According to r2SCAN ΔSCF, the F_O–C_O center in monoclinic HfZrO4 in Pc, no. 7 (polar orthorhombic phase, Hf and Zr in alternate (001) planes, charge +1, on the O site with 2 Zr at 2.04 to 2.16 Å and 1 Hf at 2.13 Å and the O site with 2 Hf at 2.04 to 2.13 Å and 1 Zr at 2.17 Å, atom: Zr with 5 O at 2.06 to 2.14 Å, 1 C at 2.15 Å and 1 F at 2.46 Å, 2.2 Å from the defect) (remark: such values missed their lab check, which had only other elements) has a Zr 3d core-level shift relative to the perfect crystal of -0.70 eV, a Zr 3d BE shift due to initial-state effects, relative to the perfect lattice of -0.48 eV and a final-state term of the Zr 3d CLS (referenced to the defect-free bulk) of -0.22 eV.

According to DFT (PBEsol), Sb_Al in wurtzite AlN (charge +2) has an antimony–nitrogen distance for the 3 closest nitrogen neighbors of 1.98 Å, a k_stretch(Sb–N) for the 3 nearest N atoms of 16.5 eV/Å², a 4th shortest Sb–N interatomic distance of 2.01 Å and a spring constant along the line from antimony to the 4th closest nitrogen atom of 14.3 eV/Å².

According to LAK on r2SCAN geometries, an O atom (bonded to 2 In, 1 Ga and 1 Zn; 2.94 Å from the defect) at an O vacancy holding one H (charge -1; as H on metal; the missing O was bonded to 2 In, 1 Ga and 1 Zn; nearest metals In at 2.1 Å, Ga at 2.1 Å, Zn at 2.2 Å, In at 2.3 Å and Zn at 3.3 Å) in amorphous InGaZnO4 (remark: such values missed their lab check; a learned potential made the glass; it may ionize in a larger cell; metals trap two of the electrons, and in HSE06 such forms are almost never as stable as charge +1) has a ¹⁷O quadrupole coupling C_Q (eQV_zz/h) of 2.07 MHz.

At the HISS + one-dimensional multiphonon theory with HSE06 coupling level, Br_O in alpha-Al2O3 (net spin 1 μB at charge +2 and 0 μB at charge +1, in a metastable form at charge +1) (remark: one charge is never the lowest (negative U); from an extrapolated curve; other routes probably dominate; such values missed their lab check badly, and real capture can be far faster) shows a direct multiphonon hole capture cross-section at 300 K, charge state +1 of 3e-21 cm².

According to ωB97M-V//ωB97X-D3(BJ), gaseous FeF2(CO)2 (name: dicarbonyldifluoroiron) (remark: not checked against measurements) has a VIE of 9.52 eV.

At the r2SCAN on r2SCAN+rVV10 geometries level, a surface O atom (bonded to H and 2 Hf, and to Hf of the adsorbate; donating an H bond to O; 0.9 Å below the adsorbate-free surface's top heavy atom) beside the adsorbed product of the step N-H* + HfCl4 → N-HfCl3* + HCl on aminated (001)-oriented monoclinic HfO2 with surface densities of 3.8 nm⁻² for bridging NH2 and 3.8 nm⁻² for bridging OH (coverage 0.95 per nm²) (remark: the surface is metastable, as it has a lower form; the product may have lower forms) shows a net Bader charge of the oxygen atom in the ground state of -1.33 e and a Bader charge of O with the core hole (hole charge included) of -0.88 e.

According to r2SCAN ΔSCF, the N_i–C_Si center in diamond cubic Si in Fd-3m, no. 227 (charge -1, atom: N with 2 Si at 1.63 to 1.65 Å, part of the defect) (remark: such values missed their lab check; one k-point can split like atoms by about 0.3 eV) has a N 1s core-level binding energy shift relative to substitutional N on the Si site in charge state -1 of -2.31 eV, a N 1s BE shift due to initial-state effects, relative to the N-on-Si defect at q = -1 of -2.28 eV and a N 1s XPS shift due to final-state effects (referenced to nitrogen substituting for silicon in the -1 charge state) of -0.03 eV.

At the hybrid DFT (HSE06) level, In_Si in 4H-SiC in P63mc, no. 186 (in its lowest form at each charge) (remark: not checked against measurements) shows a lowest eigenvalue of the elastic dipole tensor in charge state -1, with the Fermi level at the VBM (positive for lattice expansion) of 14.1 eV, an intermediate principal component of the defect elastic dipole in charge state -1, Fermi energy at the valence-band maximum, positive for a defect that expands the host of 14.1 eV and a largest principal value of the elastic dipole tensor in charge state -1 with the Fermi level at the VBM (positive for lattice expansion) of 18.0 eV.

According to DFT (r2SCAN), a Zn atom (neighbours O at 1.94, 1.96, 1.98 and 2.06 Å; nearest metal Zn at 2.92 Å; 2.43 Å from the defect) at interstitial H (charge +1; as a hydroxyl; nearest metals Zn at 2.4 Å, Zn at 2.5 Å, In at 2.5 Å, Zn at 2.5 Å and Ga at 2.6 Å) in amorphous In-Ga-Zn oxide (In:Ga:Zn = 5:1:6) (remark: such values missed their lab check; a learned potential made the glass; the sign means little, as η is near 1) has a zinc-67 quadrupolar coupling C_Q of -15.2 MHz and an asymmetry parameter of the nuclear quadrupole interaction of 0.99.

At the optB88-vdW//r2SCAN+rVV10 level, the reaction [C5H14NSi]* + HfCp(OMe)3 → OMe* + [C5H14NSi]Hf(C5H5)(OMe)2* (HfCp(OMe)3 = (cyclopentadienyl)trimethoxohafnium) at a full inhibitor layer of (dimethylamino)trimethylsilane (bound by SiMe3(NMe2) → SiC5H14N* + ½ H2; 1.9 per nm²) on Ru(0001) (clean surface) (1.57 nm² cell) (remark: not checked against measurements) shows an energy change of reaction from isolated reactants to adsorbed products of 0.55 eV.

At the r2SCAN+rVV10 level, B1-phase AlN with Ca occupying 8.33% and V occupying 4.17% of cation sites (stress-free, one quasi-random Al42Ca4V2N48 cell) shows an ECN(N) of 5.6 and an average first-shell bond length of N of 2.040 Å.

According to harmonic transition-state theory on rev-vdW-DF2, the surface reaction CH3C(O)O(ads) + O(ads) → CH2C(O)O(ads) + OH(ads) on Ir(211) (remark: this method missed its lab check on barriers) has a base-10 logarithm of the per-site forward rate constant in s⁻¹ at 200 °C and unit coverages of -9.4, a base-10 logarithm of the per-site forward rate constant in s⁻¹ at 300 °C and unit coverages of -5.7, a base-10 logarithm of the per-site forward rate constant in s⁻¹ at 400 °C and unit coverages of -3.2 and a log10 of the reverse reaction rate per site in s⁻¹ at unit coverages and 300 °C of 0.5.

According to DFT (r2SCAN), K_Si in orthorhombic Si2ON2 in Cmc21, no. 36 has a nearest-neighbour K–O distance, charge state -2 of 2.32 Å, a K displacement from the ideal lattice site, charge state -2 of 2.20 Å, a nearest-neighbour K–O distance, charge state -3 of 2.32 Å and a K displacement from the ideal lattice site, charge state -3 of 2.13 Å.

According to ωB97M-V//ωB97X-D3(BJ), a gas-phase ligand-exchange intermediate (reactants HfCl4 + BH3, products HfHCl3 + BH2Cl) (singlet, with both the old and the new bonds) (remark: not checked against measurements) has a ΔH_298 with respect to the isolated reactants of -72.8 kJ/mol.

At the hybrid DFT (HSE06) level, the V_Si–B_Ge center in zinc-blende SiGe (an ordered alloy, charge 0, spin 1/2, about Cs symmetry, nucleus: Si with 4 Ge at 2.40 to 2.41 Å, 6.08 Å from the atom with the most spin, mean of 2 alike) (remark: the isotropic part lacks core polarization) shows an eigenvalue of A(²⁹Si) closest to zero of -9.79 MHz, an intermediate-magnitude principal value of the ²⁹Si hyperfine tensor of -10.2 MHz and a largest-magnitude principal value of the ²⁹Si hyperfine tensor of -17.5 MHz.

At the ωB97M-V//ωB97X-D3(BJ) level, the gas-phase ion-pair formation e⁻ + GeH3(iPr) → GeH2(iPr)⁺ + H⁻ + e⁻ (remark: not checked against measurements) shows a thermodynamic threshold (T = 0 K) of 9.82 eV.

At the ωB97M(2)//PBE0-D3(BJ) level, the gas-phase reaction Mo(C2H4)(CO)5 → Mo(C2H4)(CO)4 + CO (remark: this method missed its lab check) shows a bond strength as the dissociation enthalpy at T = 298 K of 149.4 kJ/mol.

At the r2SCAN+rVV10 level, tetragonal (P42/nmc) Hf0.5Zr0.5O2 with Y on 6.25% of the cation sites, compensating vacancies on 1.56% of the O sites and uncompensated vacancies on 1.56% of the O sites (stress-free, one quasi-random Hf15Zr15Y2O62 cell) shows a mean Born dynamical charge of Y of 3.97 e, a mean Born dynamical charge of Hf of 5.32 e, a mean Born dynamical charge of Zr of 5.25 e and a mean Born dynamical charge of O of -2.68 e.

According to HSE06 + one-dimensional multiphonon theory, Ti on Ga's site in zinc-blende GaAs in F-43m (net spin 1 μB at charge 0 and 2 μB at charge -1) (remark: such values missed their lab check badly, and real capture can be far faster) has a σn (direct multiphonon, 300 K, q = 0) of 4.9e-18 cm², a σn (direct multiphonon, 150 K, q = 0) of 3.7e-18 cm², a σn (direct multiphonon, 450 K, q = 0) of 5.2e-18 cm², a Cn (300 K, direct multiphonon capture, defect charge q = 0 before capture) of 2.3e-10 cm³/s and a local Arrhenius activation energy of the electron-capture cross-section σn at about 300 K, trap charge 0 before capture of 0.01 eV.

According to r2SCAN+rVV10, the reaction Ti(acac)2* + F* + Hacac(g) → Ti(acac)3* + HF(g) at a top Ti atom (originally bonded to 4 O and 2 F) on anatase TiO2(101) fluorinated to 10.3 F per nm² (1.16 nm² cell) (remark: not checked against measurements; a state may be metastable; crowded by its periodic images) has a ΔE_rxn for the ligand-uptake step of 0.78 eV.

According to r2SCAN+rVV10//rev-vdW-DF2, Al(CH3)3Br on Al-terminated γ-TiAl(110) (remark: the same calculation in rev-vdW-DF2 missed its lab check; the slab's lower magnetic state isn't used) has a formation energy ΔEf with respect to solid aluminum and gaseous HBr, CH4 and H2 of -0.08 eV.

According to DFT (r2SCAN), H migration by the interstitial mechanism in Pd in Fm-3m (at the highest saddle for diffusion in three dimensions, H next to 3 Pd) (remark: run without spin, though r2SCAN would give the crystal moments) has a lower vibrational energy ħω of H perpendicular to the migration path (host atoms fixed) of 164 meV and a ħω of H (stiffer of two modes perpendicular to the path, fixed host) of 164 meV.

At the binary-encounter-Bethe (BEB) theory on Hartree-Fock orbitals with an ωB97M-V threshold level, gaseous SiF3(NCO) (name: trifluoro(isocyanato)silane) (remark: not checked against measurements) shows a maximum total electron ionization cross section σ_max of 8.34 Å² and an electron kinetic energy at the ionisation cross-section peak (E_peak) of 112 eV.

According to hybrid DFT (HSE06), La on Mo's site in a stack of amorphous SiO2 between Mo(110) electrodes with 1.8 more O per nm² (1.6 Å from the electrode's outer plane at interface 1, at a site bonded to 6 Mo + 2 O, 8.9×10¹³ per cm²) (remark: one site in one model; the defect moves or rebonds away from this site; includes a wider rearrangement of the stack; a hybrid's energy for a metal is a doubtful reference; not checked against measurements) has a formation energy at the electrode's Fermi level (against double hcp La and bcc Mo) of -1.96 eV.

According to LDA on rescaled PBEsol geometries, the [1-12] step on the (110) surface of cubic Cu in Fm-3m, no. 225 (unreconstructed, one layer high, from the vicinal (7 5 -1) surface with terraces 6.2 Å wide) (remark: the same calculation in r2SCAN+rVV10 missed its lab check) has a step energy per repeat unit along the edge of 179 meV and a ledge energy per unit length of 41.5 meV/Å.

At the PBEsol on HSE06 geometries level, the V_Zn–Sn_Zn center in wurtzite ZnO in P63mc, no. 186 (charge +2, spin 1, about Cs symmetry, nucleus: Zn with 4 O at 1.94 to 2.00 Å, 2.0 Å from the atom with the most spin, mean of 2 alike) (remark: the isotropic part lacks core polarization) shows an isotropic part of the zinc-67 hyperfine coupling of -8.10 MHz and a Zn-67 anisotropic HFCC A_dip (A∥ = A_iso + 2A_dip) of -1.07 MHz.

At the r2SCAN on r2SCAN+rVV10 geometries level, a C atom (in C4H12N, which has no bond to the surface; bonded to 3 H and C; 2.0 Å below the adsorbate-free surface's top heavy atom) of reacted HNEt2 (turned into C4H12N (with H from the slab, with no bond to the surface)) on OH-terminated amorphous SiO2 (4.1 OH nm⁻²) (coverage 0.69 per nm²) (remark: one small patch, and a learned potential made the glass; the surface is metastable, as it has a lower form; other products may be lower) shows a net Bader charge of the carbon atom in the ground state of -0.05 e, a Bader charge of C with the core hole (hole charge included) of -1.15 e and an extra electrons in the adsorbate's Bader volumes with the core hole relative to the ground state (overestimate of charge transfer) of 0.08.

According to B2GP-PLYP-D3(BJ)//ωB97X-D3(BJ), the Ta(OH)3 + OH dissociation channel of the isolated Ta(OH)4 molecule (remark: not checked against measurements) has a dissociation energy at 0 K of 4.41 eV.

According to hybrid DFT (HSE06), a Si dangling bond (backed by three Si, a model of the Pb1 centre) with added Cl near the interface of Si4O5N2 on (001) silicon (1.1 Å into the Si from interface 2) (remark: one site in one model) has a net magnetic moment (spin only) in charge state 0 of 0.00 μ_B, a Cl–Si bond length, the shortest bond of the Cl atom, in charge state 0 of 2.057 Å and a q_IAO(Cl), charge state 0 of -0.23 e.

According to r2SCAN+rVV10, the reaction O-H* + Hf(NMe2)4 → O-Hf(NMe2)3* + HNMe2 (Hf(NMe2)4 = tetrakis(dimethylamido)hafnium) at a full inhibitor layer of butanethiol (bound by BuSH + OH* → C4H9S* + H2O; 3.0 per nm²) on hydroxylated monoclinic ZrO2 (-111) surface with a bridging OH density of 4.5 nm⁻² (1.33 nm² cell) has a partial charge of the reacting O atom at the transition state from Bader analysis of -1.31 e, a partial charge of the reacting H atom at the transition state from Bader analysis of 0.57 e, a partial charge of the reacting Hf atom at the transition state from Bader analysis of 2.48 e and a partial charge of the reacting N atom at the transition state from Bader analysis of -1.25 e.

At the ωB97X-D3(BJ) level, gaseous Mo(O)Me (name: methyloxomolybdenum) shows a Hirshfeld charge on Mo of 0.57 e, a Hirshfeld charge on O of -0.37 e, a Hirshfeld charge on the CH₃ ligand of -0.21 e, an unpaired spin population on molybdenum from Hirshfeld analysis of 2.90, an unpaired spin population on oxygen from Hirshfeld analysis of 0.02 and a Hirshfeld-partitioned spin population of the methyl fragment of 0.07.

According to transition-state theory on optB88-vdW//r2SCAN+rVV10 (no better than guessing on published processes), the initial uptake of MoO2Cl2 after the inhibitor butylphosphonic acid (100 Pa; a layer with a one-molecule gap in each cell wherever it stays) on bare Mo(110) surface relative to amorphous TiO2 with 4.1 OH nm⁻² (precursor at 10 Pa) (remark: r2SCAN+rVV10 missed its lab check on sticking probabilities; first steps on ideal surfaces, not a film's selectivity; one patch of a glass that a learned potential made; this approach missed its lab check on selectivity) has a log10 of the uptake rate ratio of Mo(110) to TiO2 at 250 °C of -0.9.